First-principles data

Crystal, Space group, Case, Method, Remark, Result
Ni-rich APB on (1 1 1) with R = 1/2[1 1̄ 1] in CsCl-type NiAl, -, -, LAK + Landauer transport, the same calculation in r2SCAN missed its lab check on pure metals' clean boundaries, specific resistance 0.292 fΩ m²; mean electron reflection probability 23.9 %; Landauer conductance per area 0.8197 ×10¹⁵ S/m²
amorphous SiO₂ film surface with an areal OH density of 4.1/nm², -, "reaction O-H* + Ru(C6H6)(chd) → O-Ru(chd)(C6H6·H)* (Ru(C6H6)(chd) = (benzene)(1,3-cyclohexadiene)ruthenium), simulation cell cross-section 1.45 nm²", ωB97M-V//r²SCAN+rVV10, not checked against measurements; one patch of a glass that a learned potential made; the slab has a lower form, reaction energy (from the separated reactants to the adsorbed products) -0.15 eV
wurtzite AlN with Zn on 8.33% of the cation sites and O on 8.33% of the anion sites, -, "stress-free, one quasi-random Al44Zn4N44O4 cell, single domain", HSE06, the same calculation in r2SCAN+rVV10 missed its lab check, "piezoelectric constant d33 5.3 pm/V; piezoelectric constant d31 -2.2 pm/V; piezoelectric constant d15 -2.8 pm/V; piezoelectric constant d33,f of a clamped film (along c) 4.01 pm/V"
cubic Al (aluminium), Fm3̄m, "freestanding NW (wire axis ∥ [111], D = 0.75 nm), periodic cell of 19 atoms, current parallel to the wire, at 300 K", r2SCAN, not checked against measurements, ballistic conductance 3.43 G₀; ballistic conductance per cross-sectional area 0.609 ×10¹⁵ S/m²; ratio to the bulk's ballistic conductance per area 0.433; ratio to the bulk's conductivity (at the same constant relaxation time) 0.258
(0001) surface of β-Si₃N₄ with 6.0 NH₂ nm⁻² and 6.0 NH nm⁻², -, "etch step (*N)2SiF2 + H2(g) → (*N)SiHF2 + *NH (H2 breaking the Si-N back bond; once the site has reacted with 1 HF; the site also has a dative bond to *NH2), 1.50 nm^2 surface supercell", r²SCAN+rVV10, -, Bader charge of the reacting N atom at the transition state -2.18 e; Bader charge of the reacting Si atom at the transition state 3.26 e
the gas-phase dissociative ionization e⁻ + ReOF5 → ReF5⁺ + O + 2 e⁻, -, -, ωB97M-V//ωB97X-D3(BJ), not checked against measurements, thermochemical threshold energy at 0 K 15.01 eV
gas-phase dissociation MoO(Me-amd)⁺ → Mo(Me-amd) + O⁺, -, "Me-amd: N,N'-dimethylacetamidinato", ωB97M-V//ωB97X-D3(BJ), not checked against measurements, dissociation energy at 0 K 14.63 eV
gas-phase ion-pair formation e⁻ + TeMe(SiH3) → TeMe⁻ + SiH3⁺ + e⁻, -, -, r²SCAN-D4//ωB97X-D3(BJ), not checked against measurements, thermochemical threshold energy at 0 K 9.20 eV